DFT results

Within r2SCAN, Hf2Ni2Ga (P4/mbm, No. 127) is found to have an interband contribution to ε_2 at 3 eV of 16 and an interband contribution to ε_2 at 5 eV of 10. Within r2SCAN, Y2Mg7 (Cmcm, No. 63) is found to have an interband contribution to ε_2 at 3 eV of 8.9 and an interband contribution to ε_2 at 5 eV of 3.5. Within r2SCAN, YCu2GaAl (P4/nmm, No. 129) is found to have an interband contribution to ε_2 at 3 eV of 9.2 and an interband contribution to ε_2 at 5 eV of 8.5. Within r2SCAN, Ti4InPN2 (P-6m2) is found to have an interband contribution to ε_2 at 3 eV of 14 and an interband contribution to ε_2 at 5 eV of 8.6. ZrV4W (F-43m, No. 216) was studied in r2SCAN, where its interband contribution to ε_2 at 0.5 eV equals 63, its interband contribution to ε_2 at 0.75 eV equals 55, its interband contribution to ε_2 at 1 eV equals 43, its interband contribution to ε_2 at 1.25 eV equals 37, its interband contribution to ε_2 at 1.5 eV equals 39 and its interband contribution to ε_2 at 2 eV equals 42. Sc3IrPd2Sn3 (P-62m, No. 189) was studied in r2SCAN, where its interband contribution to ε_2 at 0.5 eV equals 3.4, its interband contribution to ε_2 at 0.75 eV equals 3.6, its interband contribution to ε_2 at 1 eV equals 11, its interband contribution to ε_2 at 1.25 eV equals 21, its interband contribution to ε_2 at 1.5 eV equals 19 and its interband contribution to ε_2 at 2 eV equals 28. Within r2SCAN, MgZrRhGa (F-43m, No. 216) is found to have an interband contribution to ε_2 at 0.5 eV of 32, an interband contribution to ε_2 at 0.75 eV of 31, an interband contribution to ε_2 at 1 eV of 63, an interband contribution to ε_2 at 1.25 eV of 37, an interband contribution to ε_2 at 1.5 eV of 21 and an interband contribution to ε_2 at 2 eV of 16. Within r2SCAN, Sc6As3P2S (C2/m, No. 12) is found to have an interband contribution to ε_2 at 0.5 eV of 0.67, an interband contribution to ε_2 at 0.75 eV of 1.6, an interband contribution to ε_2 at 1 eV of 3.8, an interband contribution to ε_2 at 1.25 eV of 8.2, an interband contribution to ε_2 at 1.5 eV of 9.4 and an interband contribution to ε_2 at 2 eV of 11.